DFT results

MACE-MPA-0 (machine-learned potential) predicts that Ti3NbCo8 in R3m has a ΔHf of -0.27 eV atom⁻¹.

rev-vdW-DF2 predicts that MoWTe4 in P-6m2, #187 (under biaxial strain of +1.5% in the (0001) plane) has a strain perpendicular to the (0001) plane of -0.770 %.

PBE predicts that NaRbHI in P4mm, #99 (uniaxial [001] strain of -1%) (remark: without LO-TO splitting) has a maximum zone-center phonon frequency (no LO-TO splitting) of 754 cm^-1.

RPBE gives MoPbS4 in Cmmm, #65 a magnetic moment of 0.06 Bohr magnetons per atom.